Computed values

Q: What does r2SCAN+rVV10 with HSE06 band edges give for a BaS3(100)/PtS(100) heterostructure, fit 3?
A: The valence band offset Ev(film) − Ev(substrate) is -1.04 eV and the conduction band offset Ec(film) − Ec(substrate) is -0.155 eV.

Q: What does r2SCAN+rVV10 with HSE06 band edges give for C2/m CuNbO3(021) on P4/nmm BaHCl(101)?
A: The valence band offset Ev(film) − Ev(substrate) is 0.994 eV and the conduction band offset Ec(film) − Ec(substrate) is -1.20 eV.

Q: What does r2SCAN+rVV10 with HSE06 band edges give for a NaMgF3(001)/BiFeO3(11-20) heterostructure?
A: The valence band offset Ev(film) − Ev(substrate) is -3.78 eV and the conduction band offset Ec(film) − Ec(substrate) is 2.44 eV.

Task: estimate the r2SCAN+rVV10 with HSE06 band edges result for an InBO3(10-11)/Sr3SiO5(110) heterostructure.
Answer: valence band offset Ev(film) − Ev(substrate) -1.88 eV and conduction band offset Ec(film) − Ec(substrate) -2.73 eV

Task: estimate the r2SCAN+rVV10 with HSE06 band edges result for a HfS2(0001)/4H SiC(0001)B heterostructure, fit 2.
Answer: valence band offset Ev(film) − Ev(substrate) -0.677 eV and conduction band offset Ec(film) − Ec(substrate) -1.97 eV

Q: What does r2SCAN+rVV10 with HSE06 band edges give for R-3c Al2O3(0001) on R-3m CaGa2As2(10-14)?
A: The valence band offset Ev(film) − Ev(substrate) is -5.23 eV and the conduction band offset Ec(film) − Ec(substrate) is 2.56 eV.

Task: estimate the r2SCAN+rVV10 with HSE06 band edges result for an InSe(0001) [P6_3/mmc]/Si(111) heterostructure.
Answer: valence band offset Ev(film) − Ev(substrate) 0.876 eV and conduction band offset Ec(film) − Ec(substrate) 0.882 eV

Task: estimate the r2SCAN+rVV10 with HSE06 band edges result for an YCuS2(101)/MgSc2S4(100) heterostructure.
Answer: valence band offset Ev(film) − Ev(substrate) 0.897 eV and conduction band offset Ec(film) − Ec(substrate) 0.940 eV

Q: What does r2SCAN+rVV10 with HSE06 band edges give for an Ag2BaS2(0001)/YTaO4(001) heterostructure, fit 2?
A: The valence band offset Ev(film) − Ev(substrate) is 3.28 eV and the conduction band offset Ec(film) − Ec(substrate) is -0.369 eV.

Task: estimate the r2SCAN+rVV10 with HSE06 band edges result for a K2PtS2(011)/NaCl(100) heterostructure.
Answer: valence band offset Ev(film) − Ev(substrate) 3.88 eV and conduction band offset Ec(film) − Ec(substrate) -0.399 eV

Q: What does r2SCAN+rVV10 with HSE06 band edges give for a MgO(100)/B6As(10-11) heterostructure?
A: The valence band offset Ev(film) − Ev(substrate) is 0.575 eV and the conduction band offset Ec(film) − Ec(substrate) is 3.88 eV.

Q: What does r2SCAN+rVV10 with HSE06 band edges give for an AgCoO2(10-10)/SrTiO3(110) heterostructure?
A: The valence band offset Ev(film) − Ev(substrate) is 1.14 eV and the conduction band offset Ec(film) − Ec(substrate) is 0.598 eV.

Task: estimate the r2SCAN+rVV10 with HSE06 band edges result for a MgTiO3(0001)/WS2(0001) heterostructure.
Answer: valence band offset Ev(film) − Ev(substrate) -0.401 eV and conduction band offset Ec(film) − Ec(substrate) 3.36 eV

Q: What does r2SCAN+rVV10 with HSE06 band edges give for an Ag2SeO4(001)/MoSe2(0001) heterostructure?
A: The valence band offset Ev(film) − Ev(substrate) is -1.74 eV and the conduction band offset Ec(film) − Ec(substrate) is -1.10 eV.

Task: estimate the r2SCAN+rVV10 with HSE06 band edges result for a tetragonal ZrO2(001)/AlP(100) heterostructure.
Answer: valence band offset Ev(film) − Ev(substrate) -3.26 eV and conduction band offset Ec(film) − Ec(substrate) 0.170 eV

Q: What does r2SCAN+rVV10 with HSE06 band edges give for I4/mmm Ca4Sb2O(001) on I-42d AgAlTe2(101)?
A: The valence band offset Ev(film) − Ev(substrate) is 0.792 eV and the conduction band offset Ec(film) − Ec(substrate) is 0.194 eV.

Task: estimate the r2SCAN+rVV10 with HSE06 band edges result for a Cs2PaF7(20-1)/RbAlF4(111) heterostructure, fit 2.
Answer: valence band offset Ev(film) − Ev(substrate) 0.162 eV and conduction band offset Ec(film) − Ec(substrate) -3.65 eV

Q: What does r2SCAN+rVV10 with HSE06 band edges give for a LiCl(100)/tetragonal BaTiO3(100) heterostructure?
A: The valence band offset Ev(film) − Ev(substrate) is 0.0935 eV and the conduction band offset Ec(film) − Ec(substrate) is 4.70 eV.

Q: What does r2SCAN+rVV10 with HSE06 band edges give for a SnTe(110)/YPO4(100) heterostructure?
A: The valence band offset Ev(film) − Ev(substrate) is 4.59 eV and the conduction band offset Ec(film) − Ec(substrate) is -3.02 eV.

Task: estimate the r2SCAN+rVV10 with HSE06 band edges result for an YNbO4(22-1)/Si(111) heterostructure.
Answer: valence band offset Ev(film) − Ev(substrate) -4.41 eV and conduction band offset Ec(film) − Ec(substrate) -0.346 eV

Q: What does r2SCAN+rVV10 with HSE06 band edges give for F-43m AlAs(110) on Fm-3m Ba2MgWO6(110)?
A: The valence band offset Ev(film) − Ev(substrate) is 2.89 eV and the conduction band offset Ec(film) − Ec(substrate) is 0.578 eV.

Q: What does r2SCAN+rVV10 with HSE06 band edges give for a MgCl2(0001)/Ba4Ta2O9(0001) heterostructure?
A: The valence band offset Ev(film) − Ev(substrate) is -4.47 eV and the conduction band offset Ec(film) − Ec(substrate) is -3.07 eV.

Task: estimate the r2SCAN+rVV10 with HSE06 band edges result for a TbAsO4(110)/SnO2(100) heterostructure, fit 2 (remark: 4f levels left out).
Answer: valence band offset Ev(film) − Ev(substrate) -0.334 eV and conduction band offset Ec(film) − Ec(substrate) 2.81 eV

Task: estimate the r2SCAN+rVV10 with HSE06 band edges result for a cubic GeTe(111)/CaZn2P2(0001) heterostructure.
Answer: valence band offset Ev(film) − Ev(substrate) 0.113 eV and conduction band offset Ec(film) − Ec(substrate) -1.10 eV

Task: estimate the r2SCAN+rVV10 with HSE06 band edges result for a LaSb5O12(10-14)/GeS(001) heterostructure.
Answer: valence band offset Ev(film) − Ev(substrate) -3.11 eV and conduction band offset Ec(film) − Ec(substrate) -0.0942 eV

Task: estimate the r2SCAN+rVV10 with HSE06 band edges result for a Na2S(110)/Lu2Si2O7(010) heterostructure.
Answer: valence band offset Ev(film) − Ev(substrate) 1.16 eV and conduction band offset Ec(film) − Ec(substrate) -1.98 eV

Task: estimate the r2SCAN+rVV10 with HSE06 band edges result for Fm-3m BaF2(111) on R-3m Ca2AsI(0001).
Answer: valence band offset Ev(film) − Ev(substrate) -4.10 eV and conduction band offset Ec(film) − Ec(substrate) 2.64 eV

Task: estimate the r2SCAN+rVV10 with HSE06 band edges result for a SrCO3(001)/Al4C3(0001) heterostructure.
Answer: valence band offset Ev(film) − Ev(substrate) -3.21 eV and conduction band offset Ec(film) − Ec(substrate) 1.05 eV

Q: What does r2SCAN+rVV10 with HSE06 band edges give for a Ba3V2O8(01-12)/Li2AgSb(110) heterostructure?
A: The valence band offset Ev(film) − Ev(substrate) is -4.94 eV and the conduction band offset Ec(film) − Ec(substrate) is -0.266 eV.

Q: What does r2SCAN+rVV10 with HSE06 band edges give for a ZnSnP2(100)/tetragonal PbTiO3(100) heterostructure?
A: The valence band offset Ev(film) − Ev(substrate) is -0.0672 eV and the conduction band offset Ec(film) − Ec(substrate) is -1.21 eV.

Task: estimate the r2SCAN+rVV10 with HSE06 band edges result for a SiO2(100) [P4_12_12]/GaAs(110) heterostructure.
Answer: valence band offset Ev(film) − Ev(substrate) -3.47 eV and conduction band offset Ec(film) − Ec(substrate) 2.78 eV

Q: What does r2SCAN+rVV10 with HSE06 band edges give for a ZrSe3(001)/hexagonal CuAlO2(10-10) heterostructure?
A: The valence band offset Ev(film) − Ev(substrate) is 0.209 eV and the conduction band offset Ec(film) − Ec(substrate) is -2.35 eV.